Computed values

[DFT (r2SCAN)] an O vacancy near the interface of amorphous HfO2 on amorphous InGa3Zn2O8, 0.7 Å into the amorphous InGa3Zn2O8 from interface 1, at a site bonded to 1 Ga + 1 Hf + 1 Zn (remark: one site in one model; a metastable level in HSE06; the glass itself may hold the carrier; includes a wider rearrangement of the stack; not converged with the cell's size; the same calculation in HSE06 missed its lab check): (+1/0) charge transition level above the VBM of amorphous InGa3Zn2O8 = 1.46 eV
[TASK] W_Ga-H complex near the a-Al2O3/a-InGa3Zn2O8 interface, 0.6 Å from interface 1 on the amorphous InGa3Zn2O8 side (remark: one site in one model; one charge is only metastable; the glass itself may hold the carrier; the passivant doesn't stay bonded at the defect; includes a wider rearrangement of the stack; an unsure charge correction; the same calculation in HSE06 missed its lab check): (+4/+1) charge transition level above the VBM of amorphous InGa3Zn2O8 = 2.87 eV